* MgZnO2 (Cm): DFT (LDA) volume per atom 11.5 Å³ per atom
* ordered Mg<sub>0.6</sub>Zn<sub>0.4</sub>O (R-3m), neutral magnesium on the zinc site (MgZn), 40 atoms per supercell: PBE0 calculated max. energy gap near E<sub>F</sub> 5.185 eV, calculated highest occupied to lowest unoccupied eigenvalue gap 5.185 eV